Computed values

formula; space group; functional; a [Å]; unit-cell edge length c [Å]; density [g/cm^3]; mean nearest-neighbor separation [Å]; shortest interatomic distance involving Mo [Å]; measured
δ-molybdenum mononitride; P6_3mc, hexagonal; DFT-PBEsol; 5.680; 5.632; 9.282; 2.134; 2.121; "a = 5.725, c = 5.608 Å (hexagonal, superstructure cell with doubled axes); MoN (hexagonal): density = 9.2 g/cm³ (298 K)"